Computed values

Compound	Case	Method	Remark	Angle of the motion from a ⟨111⟩ direction (for one of the defect's two C) [degrees]
diamond (C)	(Cᵢ + Cᵢ) complex, charge +1, C2h symmetry, local vibrational mode: the highest of 5 found about its light atoms, shared by the defect's C and C	r2SCAN	the defect has a further local mode, which wasn't calculated	3